Calculated properties

elemental rhodium (Rh) (Fm-3m), randomly distributed substitutional Br on Rh sites, N_defects/N_sites = 2.9/100; GGA-PBEsol; N(EF): 1.2 states/(eV atom)
Pt2Al3 (P-3m1), isolated [2-1-10] nanowire with a diameter of 0.49 nm, made, 5 atoms/cell, cell formula Al3Pt2; PBEsol + non-self-consistent spin-orbit coupling on rescaled r²SCAN geometries (remark: partly reconstructed from the ideal cut); N(EF): 0.356 states/(eV atom)
Cu3Al (Pmmn), freestanding 1.47 nm (100) film, a shorter than b, 7 atomic layers; RPBE on rescaled r²SCAN geometries; N(EF): 0.375 states/(eV atom)
cobalt monosilicide (CoSi) (P2_13), freestanding 0.76 nm (111) film, N-covered top face (3 atoms per nm², ordered), Co termination cut 0.71 Å above the next Si layer, opposite face unlike it, 12 atomic planes; PBEsol on rescaled r²SCAN geometries (remark: functionals differ widely on its moments); DOS at EF per conductor atom: 0.753 states/(eV atom)
molybdenum (Mo) (Im-3m), randomly distributed substitutional W on Mo sites, N_defects/N_sites = 6.0/100; LDA on PBEsol geometries; N(EF): 0.55 states/(eV atom)
wolfram (W) (Im-3m), randomly distributed substitutional Ru on W sites, N_defects/N_sites = 3.0/100; GGA-PBEsol; N(EF): 0.58 states/(eV atom)
PtAl2 (Fm-3m), free-standing 1.67 nm thick (100) film, 11 atomic layers, both faces Al-terminated; r²SCAN; N(EF): 0.331 states/(eV atom)
NbAs (I41md), free-standing 2.95 nm thick (001) film, 20 atomic layers, unlike faces with the top one Nb-terminated, with 8.3 H atoms/nm² adsorbed in an ordered layer on the top face; PBEsol + non-self-consistent spin-orbit coupling on rescaled r²SCAN geometries (remark: functionals differ widely on its moments); DOS at EF per conductor atom: 0.277 states/(eV atom)
Cu2Al3 (P-3m1), freestanding 0.82 nm (11-20) film, 4-atomic-layer-thick film; RPBE on rescaled r²SCAN geometries; N(EF): 0.328 states/(eV atom)
diplatinum silicide (Pt2Si) (I4/mmm), isolated [100] nanowire with a diameter of 1.09 nm, made, 24 atoms/cell, cell formula Pt16Si8; PBEsol on rescaled r²SCAN geometries; N(EF): 0.544 states/(eV atom)
Co2Si (Pnma), antisite disorder, long-range order parameter 0.74, where 1 is ordered and 0 random, begun with parallel moments; r²SCAN on PBEsol geometries (remark: any ferromagnetism of this host is weak, and may not be real; this functional tends to overestimate metals' moments); N(EF): 0.55 states/(eV atom); E − E_perfect per atom: 0.113 eV per atom
tantalum(III) nitride (TaN) (P-6m2), freestanding 1.3 nm (0001) film, 9 atomic layers, Ta-terminated on both sides, ordered F adlayer of 6.7 atoms/nm² on the top surface; r²SCAN (remark: a slightly lower magnetic state may exist); DOS at EF per conductor atom: 0.220 states/(eV atom)
elemental ruthenium (Ru) (P6_3/mmc), randomly distributed substitutional Ge on Ru sites, N_defects/N_sites = 6.2/100; r²SCAN on PBEsol geometries; N(EF): 0.77 states/(eV atom)
CuAl2 (I4/mcm), randomly placed Rh atoms on Cu sites, 11.9 per 100 lattice sites, or 36% of the Cu sites; GGA-PBEsol; N(EF): 0.40 states/(eV atom)
titanium disilicide (TiSi2) (Fddd), isolated [001] nanowire with a diameter of 1.28 nm, made, bulk lattice parameters ordered a < b < c, periodic unit Ti26Si52 with 78 atoms; r²SCAN (remark: partly reconstructed from the ideal cut; magnetic here, unlike the bulk, perhaps spuriously; functionals differ widely on its moments); N(EF): 0.245 states/(eV atom)
OsAl (Pm-3m), freestanding 3.03 nm (111) film, 35 atomic layers, symmetric Al termination; RPBE on rescaled r²SCAN geometries; N(EF): 0.793 states/(eV atom)
copper (Cu) (Fm-3m), randomly distributed substitutional F on Cu sites, N_defects/N_sites = 12.0/100; LDA on PBEsol geometries (remark: the lattice partly rebuilt itself on relaxing); N(EF): 0.26 states/(eV atom)
scandium trialuminide (Al3Sc) (Pm-3m), randomly distributed substitutional Hf on Sc sites, Sc-site fraction 12%, overall site fraction 2.9/100; LDA on PBEsol geometries; N(EF): 0.33 states/(eV atom)
ruthenium monoaluminide (RuAl) (Pm-3m), atomic site-swapping disorder, chemical long-range order 0.00 (1 ordered, 0 random), spin-polarized from a ferromagnetic start; GGA-PBEsol (remark: a cell changed shape, which a film might not allow; it may no longer have this structure; relaxed without spin); N(EF): 0.67 states/(eV atom); E − E_perfect per atom: 0.326 eV per atom
columbium (Nb) (Im-3m), freestanding 3.99 nm (110) film, 17-atomic-layer-thick film; PBEsol on rescaled r²SCAN geometries (remark: a lower magnetic state may have been missed); N(EF): 1.41 states/(eV atom)
tantalum(IV) carbide (TaC) (Fm-3m), freestanding 0.47 nm (110) film, 3-atomic-layer-thick film; RPBE on rescaled r²SCAN geometries; N(EF): 0.448 states/(eV atom)
osmium (Os) (P6_3/mmc), freestanding 0.65 nm (0001) film, 3 atomic layers thick, top surface covered by an ordered nitrogen overlayer at 7.7 atoms nm⁻²; RPBE on rescaled r²SCAN geometries; DOS at EF per conductor atom: 0.927 states/(eV atom)
amorphous Ru54Si36N10, melt-quenched; LDA on PBEsol geometries (remark: a learned potential made the glass); electronic density of states at the Fermi energy: 0.61 states/(eV atom)
osmium monosilicide (OsSi) (Pm-3m), freestanding 0.42 nm (111) film, 5 atomic layers, symmetric Si termination; PBEsol on rescaled r²SCAN geometries; N(EF): 0.826 states/(eV atom)